r2SCAN+rVV10 run on ZrRh5Si (P4/mmm), Pd substituting for Rh (11-fold site), 1 in 20 finished: DOS within ~0.4 eV of EF = 0.779 states/eV per atom
DFT (PBEsol) run on cristobalite-type GeO₂ (P4₁2₁2, #92), Cd_Ge defect, 12.5% Cd-doped finished: lattice parameter along the a axis = 5.011 Å, c = 7.329 Å, mean dopant-site bond length (CN = 4) = 2.076 Å, change in cell volume per atom = 2.921 %
HSE06 hybrid DFT run on EuGa (001) surface (C2/m, #12), d_slab = 10.5 Å finished: work function φ = 2.8 eV
DFT (PBEsol) run on Ti₂Pd₃ (100) surface (Cmcm, #63), d_slab = 21.1 Å finished: γ_surf = 2.1 J/m2
HSE06 hybrid DFT run on Rb₃TaSe₂Po₂ (110) surface (Fmm2, #42), d_slab = 21.2 Å finished: theoretical lowest direct band-gap energy E_dir = 2.204 eV
HSE06 hybrid DFT run on RuOs₃P₂O₁₀ (C2/m, #12) (remark: doubtful: it includes the strain energy of another functional's geometry) finished: E_form = -1.2 eV/atom
DFT (PBEsol) run on Au₇In₂Ga₂ (C2/m, #12) finished: DOS within ~0.4 eV of EF = 0.284 states/eV per atom, G_Hill = 19.48 GPa, modulus of elasticity (Hill average) = 54.96 GPa, Poisson's ratio (Hill) = 0.411, polycrystalline P-wave velocity = 3.072 km/s, speed of sound (shear waves, polycrystal) = 1.197 km/s
HSE06 hybrid DFT run on NaRhF₆ (001) surface (Fm3̄m, #225), d_slab = 8.3 Å finished: net magnetization = 0.2 Bohr magnetons per atom
HSE06@PBE run on SiO₂ (101̄0) surface (R32, #155), d_slab = 4.6 Å finished: electron affinity χ = 2.8 eV [measured: SiO2 (phase not stated): electron affinity = 0.9 eV]
r2SCAN meta-GGA run on YPtCuGa2 (P4/nmm), Zr substituting for Y, 1 in 6 finished: substitutional energy = 1.2 eV
HSE06 hybrid DFT run on Pd₂PtGe₂ (100) surface (Cmc2₁, #36), d_slab = 7.6 Å (remark: doubtful) finished: DOS within ~0.2 eV of EF = 0.270 states/eV per atom
DFT (PBEsol) run on Ag₂Cu (101) surface (P4/nmm, #129), d_slab = 8.2 Å finished: γ_surf = 1.3 J/m2